We ran r2SCAN on WP (tungsten phosphide) [P6<sub>3</sub>/mmc] and found that its mass density is 10.11 g/cc, its avg. NN distance r<sub>NN</sub> is 2.348 Å, its lattice parameter a is 4.068 Å, its lattice parameter c is 4.925 Å and its closest interatomic contact involving tungsten is 2.348 Å. In the lab, WP (MnP-type, Pnma) shows a density of 12.3 g/cm³. We ran PBEsol on scandium rhenium platinum silicide (Sc<sub>2</sub>RePt<sub>3</sub>Si<sub>4</sub>) [P-4m2] and found that its mass density is 10.01 g/cc, its avg. NN distance r<sub>NN</sub> is 2.512 Å, its lattice parameter a is 4.066 Å, its lattice parameter c is 9.772 Å and its ⟨d⟩ from the Sc site to its 16 NNs is 3.141 Å. When copper gallium telluride (CuGa<sub>2</sub>Te<sub>4</sub>) [Aem2] is calculated with r2SCAN, the mass density is 5.760 g/cc, the avg. NN distance r<sub>NN</sub> is 2.588 Å, the lattice parameter a is 8.396 Å, the cell parameter along the b axis is 8.297 Å and the lattice parameter c is 11.81 Å. We ran r2SCAN on the Ba-Ag-Ga compound BaAg<sub>2</sub>Ga<sub>3</sub> [P6/mmm] and found that its mass density is 7.254 g/cc, its avg. NN distance r<sub>NN</sub> is 2.876 Å, its lattice parameter a is 5.768 Å, its lattice parameter c is 4.467 Å and its ⟨d⟩ from the Ga site to its 8 NNs is 2.835 Å.